Sr(C5H7O2)(H2O)6⁺ (aq), dodecahedral, singlet, ligand bound by 2 carbonyl O; ligand, in any protonation state: acetylacetonate by B3LYP-D4/C-PCM with no outer waters -> shortest bond length from Sr to the ligand's carbonyl O 2.484 Å, longest bond length from Sr to the ligand's carbonyl O 2.533 Å, shortest bond length from Sr to water 2.613 Å, longest bond length from Sr to water 2.733 Å